Calculated properties

Task: estimate the r2SCAN+U result for Mg2MnF6 (P42/mnm) (remark: the magnetic order is undecided).
Answer: max. atomic moment 4.25 Bohr magnetons, saturation magnetic polarisation Js 0.56 T and E(lowest non-FM order) − E(FM) 0.0 meV per magnetic atom

Q: What does r²SCAN give for BeScAlTiO6 (Pna2_1, orthorhombic)?
A: The incompressibility is 171 GPa.

Task: estimate the r²SCAN result for ZrBeSi (P6_3/mmc, hexagonal).
Answer: electrical resistivity of a square nanowire 8 nm wide at room temperature (r2SCAN) 59.3 μΩ·cm

Task: estimate the HSE06 result for LaCrS3 (Pnma, orthorhombic).
Answer: computed band gap 1.28 eV

Task: estimate the r2SCAN+rVV10 result for RbCuTeS3 (P2_13, cubic).
Answer: dn_avg/dP 109.83 10⁻³ per GPa, highest AO figure of merit for longitudinal acoustic waves 350.17 10⁻¹⁵ s³/kg and maximum n⁷p²/(ρv) for Brillouin scattering 3719 10⁻⁹ m² s/kg

Q: What does r2SCAN+rVV10 give for Mg2PdCuSnSb (R3m, rhombohedral)?
A: The net magnetization is 0.00 Bohr magnetons per atom.

Task: estimate the r²SCAN result for Ti6SiC4 (Cmcm).
Answer: density 4.65 g/cm³, decomposition energy ΔEd (compound minus competing phases) 3 meV atom⁻¹, cohesive energy of the solid 6.69 eV/atom and density of states at the Fermi energy 0.30 per eV per atom

Task: estimate the r2SCAN+rVV10 result for the VO2Cl(301) surface (Pnma, orthorhombic).
Answer: surface energy per unit area 0.19 J m-2

Q: What does r²SCAN give for BeAl2SiO6 (Pnma, orthorhombic)?
A: The shear modulus of elasticity is 171 GPa and the Young's modulus is 418 GPa.

Task: estimate the r2SCAN+rVV10 result for Zr2TiS3Cl3 (P-1, triclinic).
Answer: net magnetization 0.00 Bohr magnetons per atom

Q: What does r2SCAN+U give for CoSnTa2O8 (Cmcm, orthorhombic)?
A: The formation enthalpy is -2.57 eV/atom.

Task: estimate the r2SCAN+rVV10 result for the Sr2AgSb(111) surface (Fm-3m, cubic).
Answer: VBM depth below vacuum 2.69 eV